Computed values

## hexagonal ordered VTe0.5Se1.5 [P-6m2]
r2SCAN+rVV10 results
electric field gradient V_zz at Te: -19.9 ×10²¹ V/m²
EFG asymmetry parameter η at the Te site: 0.00